* YSc2Te4 (C2/m, No. 12), (0 0 1) facet, 12.8 Å film: DFT (LDA) density of states within about 0.2 eV of the Fermi energy 0.571 states/eV per atom
* In3GaAl4N8 (Pm, No. 6), V_N^{0} (site 1 of 8), 32-atom cell, from the pure elements: hybrid DFT (HSE06) (remark: doubtful: it includes the strain energy of another functional's geometry) formation enthalpy 4.75 eV
* BaAu3Ge (I4mm), (100) surface, 7.1 Å film: r2SCAN+SOC density of states within about 0.2 eV of the Fermi energy 0.424 states/eV per atom
* NiAuSn2 (Pmmn, No. 59), (1 0 0) facet, 5.8 Å film: DFT (PBEsol) workfunction 4.39 eV